- orthorhombic MnSc₂S₄ [Imma]: r2SCAN mass density 2.99 g/cm³, energy above the convex hull of competing phases 127 meV/atom, cohesive energy of the solid 5.08 eV atom⁻¹; vs lab value: MnSc2S4 (spinel, Fd-3m): density 3.03 g/cm³ (X-ray density, X-ray diffraction)
- SnMo2O7 [Cmmm]: r²SCAN+rVV10 volume 13.3 Å³ per atom
- AlC3N5 [P21/c]: r²SCAN+rVV10 volume 9.4 Å³ per atom
- tetragonal Sc₂V₂SnGe [I4mm]: r2SCAN shear elastic modulus 55 GPa, E-modulus 136 GPa
- tetragonal Mn₃Ni₁₄Be₈Si₃ [P4/nmm]: r2SCAN net spin moment 0.00 μ_B/atom
- monoclinic Ga₃C [C2]: r2SCAN heat of formation 0.03 eV atom⁻¹
- monoclinic Cu(SO₂)₄(AsF₆)₂(010) slab [P2₁/c]: r²SCAN+rVV10 valence band maximum below the vacuum level 7.93 eV
- tetragonal Al₂MoO₆ [P4₂/mnm]: r²SCAN+rVV10 heat of formation -2.77 eV atom⁻¹